Crystal, Space group, Theory, Theoretical direct band gap [eV]
Ga2AlPAs2, P3m1, HSE06@PBE, 1.543